DFT results

rhombohedral InAuAg$_{3}$Y (R3m) / DFT (PBE) (remark: doubtful: it includes the strain energy of another functional's geometry) / formation energy referenced to the F$\bar{4}$3m phases of YAg$_{4}$In and YAu$_{4}$In -22.52 meV per atom